r²SCAN+rVV10 run on F₁₂MgSb₂ (space group P1̄, No. 2) finished: electron effective mass parallel to the layers = 0.80 m0, electron DOS effective mass = 0.79 m0, electron effective density of states (Nc) at 300 K = 1.7e+19 per cm³, energy of the next conduction band above the lowest one = 0.96 eV, hole effective mass m_h* = 19 m0, hole eff. mass (in-plane) = 14 m0
r²SCAN+rVV10 run on H₄O₆P₂Sr (space group P1̄, No. 2) finished: electron effective mass parallel to the layers = 2.4 m0, electron DOS effective mass = 5.1 m0, electron effective density of states (Nc) at 300 K = 2.9e+20 per cm³, energy of the next conduction band above the lowest one = 0.01 eV, hole effective mass m_h* = 7.4 m0, hole eff. mass (in-plane) = 6.0 m0
r²SCAN+rVV10 run on BrCl₇Nb₃ (space group Cm, No. 8) finished: electron effective mass parallel to the layers = 4.8 m0, electron DOS effective mass = 3.6 m0, electron effective density of states (Nc) at 300 K = 1.7e+20 per cm³, energy distance to the next-lowest conduction band with the same spin orientation = 0.90 eV, spin splitting between the conduction band edges = 0.35 eV, hole effective mass m_h* = 2.9 m0
r²SCAN+rVV10 run on BrMnS₂Sb (space group C2/m, No. 12) finished: electron effective mass parallel to the layers = 0.37 m0, electron DOS effective mass = 1.5 m0, electron effective density of states (Nc) at 300 K = 4.7e+19 per cm³, energy distance to the next-lowest conduction band with the same spin orientation = 0.31 eV, hole effective mass m_h* = 0.86 m0, hole eff. mass (in-plane) = 1.2 m0
r²SCAN+rVV10 run on B₂GeO₅ (space group P1, No. 1) finished: electron effective mass parallel to the layers = 0.57 m0, electron DOS effective mass = 0.60 m0, electron effective density of states (Nc) at 300 K = 1.2e+19 per cm³, energy of the next conduction band above the lowest one = 2.57 eV, hole effective mass m_h* = 4.6 m0, hole eff. mass (in-plane) = 3.3 m0
r²SCAN+rVV10 run on ClCuF₂ (space group P1̄, No. 2) finished: electron effective mass parallel to the layers = 12 m0, electron DOS effective mass = 12 m0, electron effective density of states (Nc) at 300 K = 1e+21 per cm³, energy distance to the next-lowest conduction band with the same spin orientation = 0.00 eV, spin splitting between the conduction band edges = 0.89 eV, hole effective mass m_h* = 2.1 m0
r²SCAN+rVV10 run on BiBr₆Ce (space group C2/m, No. 12) finished: electron effective mass parallel to the layers = 6.7 m0, electron DOS effective mass = 10 m0, electron effective density of states (Nc) at 300 K = 8.1e+20 per cm³, energy distance to the next-lowest conduction band with the same spin orientation = 0.02 eV, valence-band density-of-states effective mass = 26 m0, valence band effective density of states N_v at 300 K = 3.2e+21 per cm³
r²SCAN+rVV10 run on MgBrCl (space group C2/m) finished: electron effective mass parallel to the layers = 0.32 m0, electron DOS effective mass = 0.34 m0, electron effective density of states (Nc) at 300 K = 4.9e+18 per cm³, energy of the next conduction band above the lowest one = 0.88 eV, hole effective mass m_h* = 1.6 m0, hole eff. mass (in-plane) = 1.4 m0
r²SCAN+rVV10 run on TlPdH2F8 (space group P-1) finished: electron effective mass parallel to the layers = 0.94 m0, electron DOS effective mass = 1.0 m0, electron effective density of states (Nc) at 300 K = 2.6e+19 per cm³, energy distance to the next-lowest conduction band with the same spin orientation = 0.21 eV, hole effective mass m_h* = 9.4 m0, hole eff. mass (in-plane) = 7.9 m0
r²SCAN+rVV10 run on C₁₂H₁₀Cd₂N₁₆ (space group P1̄, No. 2) finished: electron effective mass parallel to the layers = 48 m0, electron DOS effective mass = 17 m0, electron effective density of states (Nc) at 300 K = 1.8e+21 per cm³, energy of the next conduction band above the lowest one = 0.96 eV, hole effective mass m_h* = 6.2 m0, hole eff. mass (in-plane) = 6.2 m0
r2SCAN meta-GGA run on AgTe2F9 (space group P-1) finished: electron effective mass parallel to the layers = 8.0 m0, electron DOS effective mass = 11 m0, electron effective density of states (Nc) at 300 K = 8.6e+20 per cm³, energy of the next conduction band above the lowest one = 0.01 eV, valence-band density-of-states effective mass = 30 m0, valence band effective density of states N_v at 300 K = 4.2e+21 per cm³
r²SCAN+rVV10 run on BiCuF₆ (space group C2/m, No. 12) finished: electron effective mass parallel to the layers = 8.9 m0, electron DOS effective mass = 9.1 m0, electron effective density of states (Nc) at 300 K = 6.9e+20 per cm³, energy distance to the next-lowest conduction band with the same spin orientation = 0.00 eV, hole effective mass m_h* = 1.7 m0, hole eff. mass (in-plane) = 1.2 m0
r²SCAN+rVV10 run on Ge₃I₂Se₂ (space group C2/m, No. 12) finished: electron effective mass parallel to the layers = 0.17 m0, electron DOS effective mass = 0.65 m0, electron effective density of states (Nc) at 300 K = 1.3e+19 per cm³, energy of the next conduction band above the lowest one = 0.18 eV, hole effective mass m_h* = 0.20 m0, hole eff. mass (in-plane) = 0.15 m0
r²SCAN+rVV10 run on SrPbBr4 (space group C2/m) finished: electron effective mass parallel to the layers = 0.49 m0, electron DOS effective mass = 0.96 m0, electron effective density of states (Nc) at 300 K = 2.4e+19 per cm³, energy of the next conduction band above the lowest one = 1.13 eV, hole effective mass m_h* = 1.2 m0, hole eff. mass (in-plane) = 1.1 m0
r²SCAN+rVV10 run on C₃₀H₂₀Co₂N₆O₈ (space group P1̄, No. 2) finished: electron effective mass parallel to the layers = 19 m0, electron DOS effective mass = 14 m0, electron effective density of states (Nc) at 300 K = 1.3e+21 per cm³, energy distance to the next-lowest conduction band with the same spin orientation = 0.01 eV, valence-band density-of-states effective mass = 20 m0, valence band effective density of states N_v at 300 K = 2.2e+21 per cm³
r²SCAN+U+rVV10 run on Co₅MgMnO₁₂ (space group P1, No. 1) finished: electron effective mass parallel to the layers = 37 m0, electron DOS effective mass = 18 m0, electron effective density of states (Nc) at 300 K = 1.9e+21 per cm³, energy distance to the next-lowest conduction band with the same spin orientation = 0.06 eV, hole effective mass m_h* = 5.4 m0, hole eff. mass (in-plane) = 3.7 m0
r²SCAN+U+rVV10 run on Br₅HgMn (space group P1̄, No. 2) finished: electron effective mass parallel to the layers = 2.8 m0, electron DOS effective mass = 2.3 m0, electron effective density of states (Nc) at 300 K = 8.6e+19 per cm³, energy distance to the next-lowest conduction band with the same spin orientation = 0.05 eV, spin splitting between the conduction band edges = 1.70 eV, hole effective mass m_h* = 1.8 m0
r²SCAN+rVV10 run on Br₆ScU (space group C2/m, No. 12) finished: electron effective mass parallel to the layers = 1.8 m0, electron DOS effective mass = 2.6 m0, electron effective density of states (Nc) at 300 K = 1e+20 per cm³, energy distance to the next-lowest conduction band with the same spin orientation = 0.03 eV, hole effective mass m_h* = 35 m0, hole eff. mass (in-plane) = 25 m0
r²SCAN+rVV10 run on F₄Rh (space group P2₁/c, No. 14) finished: electron effective mass parallel to the layers = 6.0 m0, electron DOS effective mass = 8.3 m0, electron effective density of states (Nc) at 300 K = 6e+20 per cm³, energy distance to the next-lowest conduction band with the same spin orientation = 0.13 eV, hole effective mass m_h* = 15 m0, hole eff. mass (in-plane) = 10 m0
r²SCAN+rVV10 run on Cu(C₄H₄N₂)(SCN) (space group P2₁, No. 4) finished: electron effective mass parallel to the layers = 9.3 m0, electron DOS effective mass = 12 m0, electron effective density of states (Nc) at 300 K = 1e+21 per cm³, energy of the next conduction band above the lowest one = 0.00 eV, hole effective mass m_h* = 2.1 m0, hole eff. mass (in-plane) = 1.4 m0
r²SCAN+rVV10 run on C₉H₈MnO₆ (space group P2₁, No. 4) finished: electron effective mass parallel to the layers = 5.4 m0, electron DOS effective mass = 5.1 m0, electron effective density of states (Nc) at 300 K = 2.9e+20 per cm³, energy distance to the next-lowest conduction band with the same spin orientation = 0.00 eV, valence-band density-of-states effective mass = 25 m0, valence band effective density of states N_v at 300 K = 3.1e+21 per cm³
r²SCAN+rVV10 run on C₂₂H₃₄MnN₆O₁₂ (space group P1̄, No. 2) finished: electron effective mass parallel to the layers = 5.0 m0, electron DOS effective mass = 6.2 m0, electron effective density of states (Nc) at 300 K = 3.9e+20 per cm³, energy distance to the next-lowest conduction band with the same spin orientation = 0.53 eV, spin splitting between the conduction band edges = 0.02 eV, hole effective mass m_h* = 31 m0
r²SCAN+rVV10 run on C₅H₄AgN₂O₆Re (space group P2₁/c, No. 14) finished: electron effective mass parallel to the layers = 5.5 m0, electron DOS effective mass = 4.7 m0, electron effective density of states (Nc) at 300 K = 2.5e+20 per cm³, energy of the next conduction band above the lowest one = 0.00 eV, hole effective mass m_h* = 3.2 m0, hole eff. mass (in-plane) = 2.1 m0
r²SCAN+rVV10 run on SrHPO₃·H₂O (space group P2₁/c, No. 14) finished: electron effective mass parallel to the layers = 1.4 m0, electron DOS effective mass = 1.8 m0, electron effective density of states (Nc) at 300 K = 6.3e+19 per cm³, energy of the next conduction band above the lowest one = 0.44 eV, hole effective mass m_h* = 8.8 m0, hole eff. mass (in-plane) = 6.5 m0